DFT results

InGaZnO4 (R3m) with V on 11.1% of the Zn sites (1.4×10²¹ cm⁻³), crystal with Ga and Zn in separate layers, periodic array of neutral dopants, at the undoped r2SCAN lattice, no spin-orbit coupling
functional: LAK on r2SCAN geometries
remark: not checked against measurements
EF relative to the CB edge (undoped host, equal number of excess electrons, jellium countercharge): 1.312 eV

[1-210] symmetric tilt grain boundary with (30-32) boundary plane in hcp Hf
functional: r2SCAN
remark: may depend on the cell's size
r_max of interstitial sites (site centre to nearest nucleus): 2.51 Å

amorphous indium zinc oxide with an atomic In:Zn ratio of 1:2, O atom (neighbours Zn at 2.02 Å (which has 4 O), Zn at 2.04 Å (4 O), In at 2.09 Å (5 O), In at 2.16 Å (6 O)), quenched sample no. 1, free of defects, convolved with a 1 eV broadening function, energies calibrated on the observed peak of ZnO
functional: r2SCAN with a full core hole
remark: such values missed their lab check; a learned potential made the glass
O K-edge absorption threshold (taken at a cross-section of 0.25 Mb): 532.15 eV
centroid energy of the O K-edge absorption spectrum between 528 and 548 eV: 538.48 eV
X-ray absorption peak energy Ep (O K edge, 1st of 3 peaks): 534.0 eV
E_peak (O K-edge XAS, 2nd of 3 peaks): 537.2 eV
energy of the 3rd of 3 peaks in the O K-edge XAS spectrum: 545.8 eV

ZrSi2 (Cmcm), free-standing 1.19 nm thick (110) film, 20 atomic layers, both faces Si-terminated and cut 0.37 Å above the next Si layer, 300 K, current along [001], by projection on atomic spheres
functional: r2SCAN
proportion of the total ballistic conductance G_bal in atomic plane 7 from the top (a plane of silicon): 1.6 %
proportion of the total ballistic conductance G_bal in atomic plane 8 from the top (a plane of silicon): 1.1 %
proportion of the total ballistic conductance G_bal in atomic plane 9 from the top (a plane of silicon): 2.5 %
proportion of the total ballistic conductance G_bal in atomic plane 10 from the top (a plane of zirconium): 6.6 %

wurtzite ZnO (P63mc), Cu on Zn's site next to S on O's site, charge 0, spin 1/2, about Cs symmetry, nucleus: Cu with 3 O at 1.91 to 2.12 Å and 1 S at 2.22 Å, part of the defect and with the most spin
functional: HSE06
remark: transition-metal guests' couplings missed their lab check; much of the isotropic part may be the PAW potential's error; the orbital term is left out, and may be large
Fermi contact contribution to the ⁶³Cu hyperfine coupling: -197 MHz

cubic Y2O3 (Ia-3), Al on Y's site next to a vacancy of O, charge +2, C1 symmetry
functional: PBEsol at r2SCAN's lattice
remark: the structure may be metastable in r2SCAN
average Al–O bond length over 4 bonds to the defect Al: 1.848 Å

otherwise H-terminated Ge(110), reaction Si3H8(g) → Si3H7* + H* (dissociative adsorption) at two bonded surface atoms (bare Ge and bare Ge), 1.36 nm² supercell
functional: r2SCAN+rVV10
remark: not checked against measurements
E_ads of the unreacted molecule (negative = bound): -0.51 eV
reaction energy ΔE, separated reactants → product: -1.81 eV

Si-I, substitutional Tc, spin magnetic moments of 1 and 0 μB in charge states 0 and -1, respectively
functional: HSE06
remark: from an extrapolated curve; such barriers missed their lab check, and real ones can be far lower
classical hole trapping barrier from configuration-coordinate potential energy curves, defect charge -1 before capture: 0.71 eV